Calculated properties

formula & symmetry & system & method & HSE06-calculated oxygen adsorption energy ΔE_O [eV] \\
\hline
GaNbSi & Cmcm & (010)-oriented surface, slab: large & the study of adsorption in HSE06 (starting from r²SCAN's structures) & -0.111 \\